Computed values

3C-silicon carbide (space group #216), substitutional Cd on the Si site, charge +1, 3 unpaired electrons, no free-carrier scattering, 1e20 defects/cm³ / HSE06 (partly with r²SCAN force constants) + T-matrix and Boltzmann transport (remark: the same calculation in r2SCAN missed its lab check on dopants that give free carriers; the defect's scattering is probably a little low; leaves out scattering by the defect's spin or reorientation; may not be converged in the phonon mesh; from a small supercell, whose images affect the defect strongly) / lattice thermal conductivity at 300 K (with only the defect's force-constant change): 272 W/(m K)